DFT results

## Ba4SiSb4 in P4_2/nmc
r2SCAN+rVV10 results
mean Bader atomic volume of barium: 31.0 Å3
mean Bader atomic volume of silicon: 19.5 Å3
mean Bader atomic volume of antimony: 51.9 Å3

## Y5Zn2Sb in I4/mcm
DFT-r2SCAN results
mean Bader atomic volume of yttrium: 19.9 Å3
mean Bader atomic volume of zinc: 32.2 Å3
mean Bader atomic volume of antimony: 43.3 Å3